DFT results

Formula; Symmetry; System; Functional; Remark; Result; measured
zinc-blende SiGe; -; missing Ge atom adjacent to a B-for-Si substitution, chemically ordered alloy, total spin moment of 1 μ_B in the 0 charge state and 0 μ_B in the -1 charge state; DFT-r2SCAN; "the same atoms are lower as another defect; the spin is unsure; this method missed its lab check"; "transition level ε(0/-) measured from the VBM 0.27 eV; transition level ε(0/-) measured down from the CBM 0.50 eV"; -
InGaZnO₄; P2/m; missing In atom adjacent to an Al-for-Zn substitution, cation-ordered structure, lowest-energy configuration for each charge state; HSEsol; not checked against measurements; "transition level ε(-/2-) measured from the VBM 1.17 eV; rate of change with pressure of E_T − E_V for the (-1/-2) level -4 meV/GPa; shift per unit pressure of the (-1/-2) trap depth measured from the conduction band edge, E_C − E_T 27 meV/GPa"; -
interstitial La in amorphous LaAlO₃; -; mean of per-cell minimum-energy sites; PBEsol on r2SCAN geometries; "not checked against measurements; a learned potential made the glass; charge or spin leaves the guest in some cells"; transition level ε(3+/2+) measured from the VBM 2.94 eV; -
Si₂CN₄; Aea2; P-for-C substitution; DD-RSH-CAM; this method missed its lab check; "transition level ε(+/0) measured from the VBM 2.44 eV; transition level ε(+/0) measured down from the CBM 5.03 eV; transition level ε(0/-) measured from the VBM 3.22 eV; transition level ε(0/-) measured down from the CBM 4.25 eV"; -
o-HfO₂; Pca2₁; H in an interstitial position, μ_tot(q = +1) = 0 μB, μ_tot(q = 0) = 1 μB; HISS; "one charge is never the lowest (negative U); this method missed its lab check"; "transition level ε(+/0) measured from the VBM 6.27 eV; transition level ε(+/0) measured down from the CBM 0.70 eV"; -
Zn substituting for Sn in free-standing monolayer SnO; -; -; dielectric-dependent range-separated hybrid r2SCAN; "the defect holds the carrier little better than the perfect sheet does; such values missed their lab check"; "transition level ε(2+/+) measured from the VBM 0.17 eV; transition level ε(2+/+) measured down from the CBM 5.45 eV; (+2/+1) charge transition level relative to the vacuum level -6.88 eV; transition level ε(+/0) measured from the VBM 0.82 eV; transition level ε(+/0) measured down from the CBM 4.80 eV; (+1/0) charge transition level relative to the vacuum level -6.24 eV"; -
monoclinic ZrO₂; P2₁/c; N-for-O substitution adjacent to a C-for-O substitution, global-minimum configuration found for each charge state; DFT-r2SCAN; not checked against measurements; "transition level ε(3+/2+) measured from the VBM 2.20 eV; rate of change with pressure of E_T − E_V for the (+3/+2) level -9 meV/GPa; shift per unit pressure of the (+3/+2) trap depth measured from the conduction band edge, E_C − E_T 10 meV/GPa"; -
Si; -; substitutional Ag; r2SCAN with HSE06 band edges; less sure for a partly filled d or f shell; "transition level ε(+/0) measured from the VBM 0.43 eV; transition level ε(+/0) measured down from the CBM 0.71 eV; transition level ε(0/-) measured from the VBM 0.85 eV; transition level ε(0/-) measured down from the CBM 0.30 eV"; Si (Fd-3m): defect level above the valence band 0.33 eV (for Ag, donor, atomic configuration uncertain, Hall effect or DLTS), defect level below the conduction band 0.79 eV (for Ag, donor), defect level above the valence band 0.34 eV (for Ag, 300 K, acceptor), defect level below the conduction band 0.593 eV (for Ag, acceptor)
free-standing 2H-MoTe₂ monolayer with P at the Mo site; -; -; DFT-HSE06; "the defect holds the carrier little better than the perfect sheet does; such values missed their lab check"; "transition level ε(-/2-) measured from the VBM 1.86 eV; transition level ε(-/2-) measured down from the CBM -0.29 eV; (-1/-2) charge transition level relative to the vacuum level -3.35 eV"; -
alpha-Al2O3; R-3c; Hf on Al's site; r2SCAN with HSE06 band edges; "spin-orbit coupling matters here, and is left out; less sure for a partly filled d or f shell; a charge may not be stable; the host's gap may be too narrow; this method missed its lab check"; "transition level ε(-/2-) measured from the VBM 8.07 eV; transition level ε(-/2-) measured down from the CBM 0.04 eV"; -
Al adatom on free-standing monolayer 2H-WS₂; -; -; r2SCAN+rVV10; "a shallow level, mostly set by the cell's size; depends on the cell's size; such values missed their lab check"; "transition level ε(+/0) measured from the VBM 1.52 eV; transition level ε(+/0) measured down from the CBM 0.45 eV; (+1/0) charge transition level relative to the vacuum level -4.43 eV"; -
beta-Ga₂O₃; -; Li-for-Ga substitution adjacent to a Cl-for-O substitution, global-minimum configuration found for each charge state; DD-r2SCAN; not checked against measurements; "transition level ε(0/-) measured from the VBM 2.09 eV; rate of change with pressure of E_T − E_V for the (0/-1) level -8 meV/GPa; shift per unit pressure of the (0/-1) trap depth measured from the conduction band edge, E_C − E_T 53 meV/GPa"; -
β-Si₃N₄; P6₃/m; C in an interstitial position, spin magnetic moments of 1 and 0 μB in charge states +3 and +2, respectively, metastable in charge state +2; DFT-HSE06; -; "transition level ε(3+/2+) measured from the VBM 0.57 eV; transition level ε(3+/2+) measured down from the CBM 5.19 eV"; -
GaN; -; H in an interstitial position adjacent to a Li-for-Ga substitution, μ_tot(q = 0) = 1 μB, μ_tot(q = -1) = 0 μB; DFT-HSE06; -; "transition level ε(0/-) measured from the VBM 0.55 eV; transition level ε(0/-) measured down from the CBM 2.66 eV"; -
HfZrO₄; P1̄; Ta in an interstitial position, alloy with an ordered atomic arrangement; DD-RSH-CAM; "a lower state may be missing; spin-orbit coupling matters here, and is left out; less sure for a partly filled d or f shell; an unsure finite-size correction; this method missed its lab check"; "transition level ε(5+/4+) measured from the VBM 2.77 eV; transition level ε(5+/4+) measured down from the CBM 3.74 eV"; -
4H-SiC; -; H in an interstitial position adjacent to a P-for-Si substitution, global-minimum configuration found for each charge state; DFT-r2SCAN; "the pair may not be bound; its two charges lie on unlike sites or axes; not checked against measurements"; "transition level ε(2+/0) measured from the VBM 0.92 eV; rate of change with pressure of E_T − E_V for the (+2/0) level 1 meV/GPa; shift per unit pressure of the (+2/0) trap depth measured from the conduction band edge, E_C − E_T 2 meV/GPa"; -